Task: estimate the PET-OMat-S (machine-learned potential) result for In4Ga3N2As5 [R3m, #160].
Answer: elastic constant C11 58.94 GPa, elastic constant C12 70.68 GPa, elastic constant C13 36.54 GPa, elastic constant C33 130.8 GPa and elastic constant C44 24.88 GPa

Q: What does DFT-HSE06 give for Au2InBi [P4/mmm, #123]?
A: The elastic constant C11 is 81.15 GPa, the elastic constant C12 is 89.72 GPa, the elastic constant C13 is 33.43 GPa, the elastic constant C33 is 135.9 GPa and the elastic constant C44 is -1.71 GPa.

Task: estimate the PET-OMat-S (machine-learned potential) result for TaW2Al [Fm-3m, #225].
Answer: elastic constant C11 204.6 GPa, elastic constant C12 206.2 GPa and elastic constant C44 112.1 GPa

Q: What does PET-MAD-S 1.6 (machine-learned potential) give for TiAgF6 [Fm-3m]?
A: The elastic constant C11 is 7.03 GPa, the elastic constant C12 is 107.7 GPa and the elastic constant C44 is 2.16 GPa.

Q: What does DFT-r2SCAN give for Zr2MnIn [P4/mmm, #123]?
A: The elastic constant C11 is 218.0 GPa, the elastic constant C12 is 63.24 GPa, the elastic constant C13 is 106.2 GPa, the elastic constant C33 is 145.2 GPa, the Poisson's ratio (Hill average) is 0.334 and the longitudinal speed of sound in a polycrystal is 4.951 km/s.

In the lab, CaMoO4 (I41/a) at ambient pressure shows a C11 of 144 GPa (single crystal, 293 K) and a C12 of 64.8 GPa (single crystal, 293 K). In the lab, CaMoO4 (tetragonal, I41/a) at ambient pressure shows a C13 of 46.6 GPa (single crystal, 298 K), a C33 of 128.2 GPa (single crystal, 298 K) and a C44 of 36.74 GPa (single crystal, 298 K).
Q: What does DFT-PBEsol give for CaMoO4 [I4_1/a, #88] (16 GPa)?
A: The elastic constant C11 is 246.5 GPa, the elastic constant C12 is 147.7 GPa, the elastic constant C13 is 98.23 GPa, the elastic constant C33 is 212.6 GPa and the elastic constant C44 is 43.87 GPa.

Q: What does optB88-vdW give for Cu3P [Pm-3m, #221] (remark: doubtful: the cell is unstable against strain in DFT)?
A: The elastic constant C11 is 156.6 GPa, the elastic constant C12 is 10.50 GPa and the elastic constant C44 is -3.27 GPa.

Q: What does PET-OMat-S (machine-learned potential) give for Cu2Ga2Sn [P-3m1] (on the lattice of Rh2Ga2Sn)?
A: The elastic constant C11 is 51.69 GPa, the elastic constant C12 is 94.62 GPa, the elastic constant C13 is 78.37 GPa, the elastic constant C33 is 79.71 GPa and the elastic constant C44 is 12.33 GPa.

Q: What does DFT-r2SCAN give for Mo3Co2Ni [P-6m2, #187] (remark: doubtful: the cell is unstable against strain in DFT)?
A: The elastic constant C11 is 247.5 GPa, the elastic constant C12 is 321.8 GPa, the elastic constant C13 is 133.1 GPa, the elastic constant C33 is 380.2 GPa and the elastic constant C44 is 82.50 GPa.

Q: What does SevenNet-0 (machine-learned potential) give for Re2Co3Zn [P-3m1, #164] (remark: doubtful: this method may have relaxed the cell to another structure than the given one)?
A: The elastic constant C11 is 271.3 GPa, the elastic constant C12 is 232.5 GPa, the elastic constant C13 is 138.1 GPa, the elastic constant C33 is 254.3 GPa and the elastic constant C44 is 21.41 GPa.

Task: estimate the MACE-MPA-0 (machine-learned potential) result for Al3Cu4 [I4/mmm, #139].
Answer: elastic constant C11 89.35 GPa, elastic constant C12 113.3 GPa, elastic constant C13 100.5 GPa, elastic constant C33 195.0 GPa and elastic constant C44 79.25 GPa

Q: What does MACE-MPA-0 (machine-learned potential) give for NbRhAu [I4mm]?
A: The elastic constant C11 is 190.6 GPa, the elastic constant C12 is 205.5 GPa, the elastic constant C13 is 140.6 GPa, the elastic constant C33 is 292.9 GPa and the elastic constant C44 is 67.78 GPa.

Task: estimate the PET-OMat-S (machine-learned potential) result for VCu [Pm-3m, #221] (lattice fixed to that of VRu).
Answer: elastic constant C11 103.0 GPa, elastic constant C12 152.1 GPa and elastic constant C44 81.68 GPa

Q: What does MACE-MPA-0 (machine-learned potential) give for Ti5WIr4 [P4/mmm, #123]?
A: The elastic constant C11 is 190.8 GPa, the elastic constant C12 is 210.0 GPa, the elastic constant C13 is 174.4 GPa, the elastic constant C33 is 316.1 GPa and the elastic constant C44 is 75.42 GPa.

Q: What does DFT-r2SCAN give for Fe4Ni5 [I4/mmm, #139] (remark: doubtful: the cell is unstable against strain in DFT)?
A: The elastic constant C11 is -61.96 GPa, the elastic constant C12 is 487.5 GPa, the elastic constant C13 is 166.7 GPa, the elastic constant C33 is 225.7 GPa and the elastic constant C44 is 98.15 GPa.

Task: estimate the MACE-MPA-0 (machine-learned potential) result for NaGeO [I4/mmm, #139].
Answer: elastic constant C11 64.50 GPa, elastic constant C12 8.85 GPa, elastic constant C13 6.03 GPa, elastic constant C33 40.82 GPa and elastic constant C44 -0.51 GPa

Q: What does DFT-PBEsol give for Li2O8IBr [I-4m2]?
A: The elastic constant C11 is 49.41 GPa, the elastic constant C12 is 16.04 GPa, the elastic constant C13 is 33.54 GPa, the elastic constant C33 is 37.80 GPa and the elastic constant C44 is 7.75 GPa.

Task: estimate the MACE-MPA-0 (machine-learned potential) result for Cd2PbSe2Te [P3m1, #156].
Answer: elastic constant C11 39.58 GPa, elastic constant C12 27.53 GPa, elastic constant C13 21.71 GPa, elastic constant C33 53.78 GPa and elastic constant C44 -5.91 GPa

Task: estimate the PET-MAD-S 1.6 (machine-learned potential) result for SnGeP2 [I-42d].
Answer: elastic constant C11 90.86 GPa, elastic constant C12 51.47 GPa, elastic constant C13 24.12 GPa, elastic constant C33 46.71 GPa and elastic constant C44 18.41 GPa

Task: estimate the SevenNet-0 (machine-learned potential) result for Ba2Cu4Zn3Ga [P-4m2].
Answer: elastic constant C11 62.77 GPa, elastic constant C12 26.83 GPa, elastic constant C13 36.86 GPa, elastic constant C33 50.23 GPa and elastic constant C44 -43.79 GPa

Q: What does MACE-MPA-0 (machine-learned potential) give for LaLuO3 [P3m1, #156]?
A: The elastic constant C11 is 169.3 GPa, the elastic constant C12 is 150.2 GPa, the elastic constant C13 is 74.81 GPa, the elastic constant C33 is 147.2 GPa and the elastic constant C44 is 49.57 GPa.

Task: estimate the PET-OMAD-S (machine-learned potential) result for KIn6 [Pm-3m, #221].
Answer: elastic constant C11 54.33 GPa, elastic constant C12 7.03 GPa and elastic constant C44 -1.80 GPa

Q: What does MACE-MPA-0 (machine-learned potential) give for PbTiH4 [R-3m, #166] (remark: doubtful: the cell is unstable against strain in DFT)?
A: The elastic constant C11 is 108.2 GPa, the elastic constant C12 is 39.43 GPa, the elastic constant C13 is 31.04 GPa, the elastic constant C33 is 87.41 GPa and the elastic constant C44 is -21.37 GPa.

Task: estimate the PET-OMat-S (machine-learned potential) result for TaCoNiGa [F-43m].
Answer: elastic constant C11 199.7 GPa, elastic constant C12 200.8 GPa and elastic constant C44 71.47 GPa